DFT results

formula, symmetry, system, theory, remark, result
amorphous InGaZnO4 (a-InGaZnO4), -, "O atom (neighbours Ga at 1.83 Å (which has 4 O), Zn at 1.91 Å (3 O), In at 2.03 Å (3 O); 2.98 Å from the defect) at an O vacancy holding one H (charge 0; as H on metal; the missing O was bonded to 3 In and 1 Zn; nearest metals In at 2.1 Å, Zn at 2.3 Å, In at 2.5 Å, In at 2.8 Å and Ga at 3.0 Å)", LAK on r2SCAN geometries, a learned potential made the glass; this form is never the stable one in HSE06, net s spin on the atom (in its PAW sphere) 0.004 electrons; net p spin on the atom (in its PAW sphere) 0.061 electrons
alpha-quartz SiO2, -, "Ge–O defect pair (Ge_Si–O_i), charge +1, spin 1/2, about C1 symmetry, nucleus: Si with 4 O at 1.57 to 1.76 Å, 2.47 Å from the atom with the most spin", r2SCAN on HSE06 geometries, the isotropic part lacks core polarization, isotropic ²⁹Si hyperfine coupling a 11.2 MHz; axial ²⁹Si hyperfine coupling b (A∥ = a + 2b) -0.94 MHz
HfO2 (polar orthorhombic Pca2₁) doped with Mg on 3.12% of the cation sublattice and charge-balanced by vacancies on 1.56% of O sites, -, "(001) film with ε_xx = ε_yy = +1% in the film plane, one Hf31MgO63 SQS supercell, homogeneous reversal via space group Pbcm, O atoms traversing the cation planes", LDA, not checked against measurements, "switching barrier 157.5 meV per formula unit; energy of the reversed state relative to the start, with the dopants left in place -0.1 meV per formula unit; spontaneous polarization (half the charge switched along c) 66.7 μC/cm²"
reaction BCl* + H* → HCl* + B* on W(110), -, -, r2SCAN+rVV10//rev-vdW-DF2, "the same calculation in rev-vdW-DF2 missed its lab check; the path may rise further; only an estimate, as no saddle converged; the top lies below the separated reactants or products", activation barrier from the separately adsorbed reactants 0.19 eV
organosilicate glass (SiCOH) with CH2 as a quarter of its bridges (modelled as Si32C16O48H32), -, one CO molecule, r2SCAN+rVV10, not checked against measurements; the glass is a bond-switching model, "solution energy at the lowest site (from the free gas, negative if bound, median over 5 cells) -0.30 eV; solution energy at the lowest site with zero-point energy (from the free gas, negative if bound, median over 5 cells) -0.27 eV"
the gas-phase dissociation Cu(nacnac)(CO) → Cu(CO) + nacnac, -, "nacnac: N,N'-dimethyl-2,4-pentanediiminato", r2SCAN-D4//ωB97X-D3(BJ), not checked against measurements, bond dissociation energy at 0 K 4.58 eV
Ti2N, P42/mnm, "dissolved Pt, rich limits set by the pure elements or spontaneous vacancies, ignoring other compounds", RPBE on r2SCAN geometries, the same calculation in r2SCAN missed its lab check, "equilibrium activation energy of diffusion by Ti vacancies, from its most stable site (Ti-rich) 5.31 eV; equilibrium activation energy of diffusion by Ti vacancies, from its most stable site (N-rich) 3.19 eV"
"dissociative electron ionisation of an isolated NH2OH molecule into H2NO⁺, atomic hydrogen and 2 outgoing electrons", -, parent molecule: hydroxylamine, r2SCAN-D4//ωB97X-D3(BJ), -, thermochemical threshold energy at 0 K 12.34 eV
reaction Ru(PF3)5(g) + 15/2 CH3OH(g) → Ru(s) + 15/2 CO(g) + 5 PH3(g) + 15 HF(g), -, -, CCSD(T) with measured sublimation enthalpies, -, reaction enthalpy at 298 K 16.17 eV
"β-Si3N4(0001) (6.0 NH2/nm², 6.0 NH/nm²)", -, "C atom (in C8H10O2Ru; bonded to 3 C and Ru; one of 2 alike) of the adsorbed product of the step Ru(dmbd)(CO)3 → Ru(dmbd)(CO)2* + CO (dmbd = 2,3-dimethylbutadiene), surface concentration Γ = 0.67 nm⁻²", r2SCAN on r2SCAN+rVV10 geometries, the product may have lower forms, "Bader charge of C (ground state) -0.13 e; Bader charge of C (with the core hole, counting its charge) -1.20 e; adsorbate's gain of Bader electrons with the core hole (which overstates the charge transfer) 0.12"
"Al,F-codoped polar orthorhombic ZrO2 (Pca2₁) with Al on 3.12% of cation sites and F on 1.56% of anion sites", -, "no applied stress, Zr31AlO63F quasirandom supercell (one configuration), homogeneous reversal via polar-spacer layer interchange", r2SCAN, the same calculation in r2SCAN+rVV10 missed its lab check; another path to the same state is lower; real films switch at far lower fields, intrinsic coercive field from the path's steepest slope (forward) 12.3 MV/cm; intrinsic coercive field from the path's steepest slope (backward) 10.0 MV/cm
gas-phase dissociation SiCl2(OiPr) → SiCl2 + OiPr, -, -, ωB97M-V//ωB97X-D3(BJ), not checked against measurements, bond dissociation energy at 0 K 2.95 eV
Ti(C2H5)Br3* → TiBr3* + C2H5* on Al-terminated γ-TiAl(110), -, -, rev-vdW-DF2, this method missed its lab check, activation barrier from the adsorbed reactant 0.67 eV
gaseous MgH(OEt), -, name: ethoxohydridomagnesium, ωB97X-D3(BJ), -, Hirshfeld charge on the Mg atom 0.65 e; Hirshfeld charge on the lone H on the central Mg -0.24 e; Hirshfeld charge on the ethoxo ligand -0.41 e
pristine (100) surface of TiN, -, "reaction Mo(C6H6)2 → C12H11Mo* + H* (by C-H scission, on the surface's metal atoms) at a full inhibitor layer of acetic acid (bound by AcOH → C2H3O2* + ½ H2; 5.6 per nm²), lateral cell area: 1.78 nm²", r2SCAN+rVV10, "not checked against measurements; a structure isn't fully relaxed; from a constrained structure, not a true saddle", "transition-state energy (relative to the separated reactants) 3.97 eV; shift of the transition-state energy by the inhibitor (inhibited less uninhibited surface, each at its best site) 3.65 eV"
"dimerized Si(100) (2×1) with a monolayer of H, one on each dimer atom", -, "Cl atom (in Cl3Zr; bonded to Zr; one of 3 alike) of the adsorbed product of the step Si-H* + ZrCl4 → Si-ZrCl3* + HCl, surface concentration Γ = 0.85 nm⁻²", r2SCAN+rVV10, the product may have lower forms, bond length Cl-Zr 2.33 Å; height above the adsorbate-free surface's top heavy atom 3.0 Å
amorphous HfO2 with 6.7 F per nm², -, "full inhibitor layer of (dimethylamino)trimethylsilane (bound by SiMe3(NMe2) + F* → C2H6N* + SiC3H9F), 1.19 nm² cell, 2.5 molecules per nm²", optB88-vdW//r2SCAN+rVV10, r2SCAN+rVV10 missed its lab check on layers' densities and losses; another form might fill its gaps; one patch of a glass that a learned potential made; the slab has a lower form; this layer may not form, mean reaction energy per molecule -0.19 eV; reaction energy of putting back the most weakly held molecule -0.08 eV
an extra Ru atom in amorphous Nb2O5, -, "charge +2, Fermi level at mid-gap, mean over cells' lowest sites", PBEsol on r2SCAN geometries, not checked against measurements; a learned potential made the glass; the glass settled further in some cells, solution energy (against bulk Ru) 0.17 eV; solution energy (against a free Ru atom) -7.59 eV
L12 ZrIr3, Pm-3m, -, r2SCAN, not checked against measurements, product ρλ of resistivity and mean free path (constant mean free path) 8.41 ×10⁻¹⁶ Ω m²
"dissociative electron ionisation of an isolated SiF2Br molecule into SiFBr⁺, atomic fluorine and 2 outgoing electrons", -, -, PBE0-D3(BJ)//ωB97X-D3(BJ), not checked against measurements, thermochemical threshold energy at 0 K 14.32 eV
SiCl2N(CH3)2/NbSi2(10-12) (Si-terminated), -, -, rev-vdW-DF2, -, shortest bond from adsorbate N to surface Si 1.94 Å; shortest bond from adsorbate Si to surface Nb 2.62 Å; shortest bond from adsorbate Si to surface Si 2.67 Å; C-N bond length within the adsorbate 1.49 Å; N-Si bond length within the adsorbate 1.94 Å; longest Si-Cl bond length within the adsorbate 2.11 Å
w-GaN:B with B at 16.7% of cation sites, -, "(0001) film, in-plane biaxial strain +3%, a single quasi-random Ga40B8N48 configuration", r2SCAN, not checked against measurements, static permittivity perpendicular to c (at fixed strain) 11.29; static permittivity along c (at fixed strain) 11.16
the reaction Ti(N(CH3)2)* → Ti* + N(CH3)2* on Si/Ti-terminated Ti5Si3(0001), -, -, optB88-vdW//rev-vdW-DF2, the same calculation in rev-vdW-DF2 missed its lab check; the program warned about an electronic state, activation barrier from the adsorbed reactant 0.60 eV
wurtzite Al0.75Sc0.25N with Zn on 8.33% of the cation sites and O on 8.33% of the anion sites, -, "stress-free, one quasi-random Al32Sc12Zn4N44O4 cell", r2SCAN, the same calculation in r2SCAN+rVV10 missed its lab check, optical permittivity perpendicular to c 4.77; optical permittivity along c 4.96